Simulation summary

Ge₂Se (space group Cmcm) was studied in optB86b-vdW, where its density equals 4.98 g/cm³, its energy above competing phases equals 82 meV/atom and its states at Fermi level equals 0.07 per eV per atom.